DFT results

crystal, case, functional, remark, result
fcc iridium (001) junction containing 6.8 fluorine atoms per square nanometre at the interface, "stack given from the bottom upwards, close-packed rows aligned", RPBE, the same calculation in r2SCAN missed its lab check; an idealized interface; the parted faces rebuild; a lower structure may exist, work of separation W_sep at the weakest plane 2.22 J/m²
fcc copper (111) junction containing 12 hydrogen atoms per square nanometre at the interface, "written bottom/top, close-packed rows ∥, the two leads aligned with each other", GGA-PBEsol, the same calculation in r2SCAN missed its lab check; an idealized interface, work of separation W_sep at the weakest plane 2.08 J/m²
the Σ73 (1 1 12)[1-10] symmetric tilt grain boundary in bcc W, -, RPBE, not checked against measurements; may depend on the cell's size, W_sep (work of separation) 5.52 J/m²
the bcc Mo(110) / 3.6 O atoms per nm² / bcc Mo(110) junction, "listed from the bottom up, close-packed rows parallel", GGA-PBEsol, the same calculation in r2SCAN missed its lab check; an idealized interface, work of separation W_sep at the weakest plane 4.81 J/m²